First-principles data

formula & symmetry & system & theory & remark & result \\
\hline
diamond cubic Si & Fd$\bar{3}$m, no. 227 & selenium–nickel defect pair ($\mathrm{Se_{Si}}$–$\mathrm{Ni_{i}}$), net spin 0 μB at charge +2 and 1 μB at charge +1 & DD-r2SCAN & such values missed their lab check & relaxation energy (charge +2, from the geometry of charge +1) 0.06 eV; Huang Rhys factor (charge +2, from the geometry of charge +1) 3.0; effective phonon energy (charge +2, along the +2/+1 configuration coordinate) 19 meV; relaxation energy (charge +1, from the geometry of charge +2) 0.05 eV; Huang Rhys factor (charge +1, from the geometry of charge +2) 3.2; effective phonon energy (charge +1, along the +2/+1 configuration coordinate) 16 meV \\
sapphire (Al$_2$O$_3$) & - & substitutional sodium impurity at the aluminum site (NaAl), net spin 3 μB at charge +1 and 2 μB at charge 0 & DD-r2SCAN & the spin is unsure; such values missed their lab check & relaxation energy (charge +1, from the geometry of charge 0) 1.49 eV; Huang Rhys factor (charge +1, from the geometry of charge 0) 21; effective phonon energy (charge +1, along the +1/0 configuration coordinate) 64 meV; relaxation energy (charge 0, from the geometry of charge +1) 1.63 eV; Huang Rhys factor (charge 0, from the geometry of charge +1) 22; effective phonon energy (charge 0, along the +1/0 configuration coordinate) 68 meV \\